{"compound": "tetragonal CdCu₂I₄", "space_group": "I4̄2m", "method": "PBEsol", "conduction-band effective mass [m0]": 0.20}
{"compound": "tetragonal Ba₄CuAuSb₂", "space_group": "P4/mmm", "method": "r2SCAN", "conduction-band effective mass [m0]": 0.19}
{"compound": "orthorhombic GeS", "space_group": "Pnma", "system": "+5.4% shear strain between [100] and [010]", "method": "vdW-DF2", "conduction-band effective mass [m0]": 0.42}
{"compound": "double perovskite NaLa₂TaO₆", "system": "(100) biaxial strain, ε = +1.6%", "method": "PBEsol", "remark": "doubtful", "conduction-band effective mass [m0]": 1.42}
{"compound": "hexagonal WMo₃Se₈", "space_group": "P6̄m2", "method": "rev-vdW-DF2", "conduction-band effective mass [m0]": 0.56}
{"compound": "tetragonal NaAlSiS₄", "space_group": "I4̄", "system": "fixed AgAlSiS₄ cell", "method": "PBEsol+D3(BJ)", "conduction-band effective mass [m0]": 0.72}
{"compound": "monoclinic ScBr₂I", "space_group": "C2/m", "system": "(001) biaxial strain, ε = +2.4%", "method": "HSE06+D3", "remark": "doubtful", "conduction-band effective mass [m0]": 1.53}
{"compound": "POBr3", "space_group": "Aem2", "method": "r2SCAN", "conduction-band effective mass [m0]": 1.46}